compound; space group; system; theory; remark; initial-state Zr 3d binding-energy shift from the perfect crystal (one atom 4.1 Å from the defect's centre) [eV]
monoclinic ZrO2; P2_1/c, No. 14; Ge incorporated on the Zr sublattice neighboring Si incorporated on the Zr sublattice, net charge 0 e; r2SCAN; such values missed their lab check, which had only other elements; 0.28